DFT (PBEsol) gives AlTlLi$_{2}$Se$_{4}$ in No. 82 (-3% biaxial strain in the (001) plane) an average volume per atom of 24.2 Å^3/atom.
r2SCAN meta-GGA predicts that NiNbHfSi$_{3}$ in No. 38 has a lowest q = 0 optical phonon frequency ν$_{opt}$ (minus sign if imaginary) of 125.6 cm^-1.
BEEF-vdW gives Pt$_{2}$Rb$_{3}$CsH$_{4}$ in No. 38 a CBM effective mass of 0.41 m₀.
TM predicts that Au3Ag in P-6m2 has an electronic density of states near the Fermi level (within about 0.2 eV) of 0.291 states/eV per atom and a mean Fermi speed of 12.51 10⁵ m/s.
HSE06 hybrid DFT gives Al$_{2}$S$_{2}$Te in No. 109 a calculated E$_{g}$ of 3.57 eV.
HSE12s predicts that Ca3Pt4Zn in I4/mmm has a calculated E$_{g}$ of 0.00 eV.
mBEEF gives InNi$_{2}$PdSb in No. 156 (at 2.5 GPa) a calculated E$_{g}$ of 0.00 eV.
PET-MAD-S 1.6 (machine-learned potential) gives Zn4S3Te in Cm a K$_{0}$ of 66 GPa.
optB88-vdW predicts that YCdCu in I4mm (on the lattice of YAgCu) has an electronic density of states near the Fermi level (within about 0.2 eV) of 0.565 states/eV per atom and a mean Fermi speed of 4.223 10⁵ m/s.
SCAN gives ordered Mo$_{0.4}$W$_{0.6}$N in No. 187 a heat of formation of -0.23 eV atom⁻¹.
HSE06 hybrid DFT gives Be2SnGeP4 in I-4 a calculated smallest direct gap of 1.872 eV.
DFT (PBEsol) gives AlW$_{4}$Ge in No. 97 a heat of formation of 0.18 eV atom⁻¹.